Calculated properties

Within harmonic transition-state theory on rev-vdW-DF2, the reaction AlH(CH3)2Cl* → AlH(CH3)Cl* + CH3* on Al-terminated θ-CuAl2(001) (remark: this method missed its lab check on barriers) is found to have a base-10 logarithm of the per-site reverse rate constant in s⁻¹ at 300 °C and unit coverages of 7.0.
the decomposition of COOH* to CO* + OH* on the Si-terminated (10-11) facet of hexagonal-phase MoSi2 was studied in harmonic transition-state theory on optB88-vdW//rev-vdW-DF2 (remark: the same calculation in rev-vdW-DF2 missed its lab check on barriers), where its base-10 logarithm of the per-site reverse rate constant in s⁻¹ at 300 °C and unit coverages equals -4.8.